Calculated properties

CuBO2 [I-42d]
functional: r²SCAN+U
volume: 8 Å³/atom

IrPd4Cu9Ga2 [Cmmm]
functional: r²SCAN
net moment: 0.0 μB/atom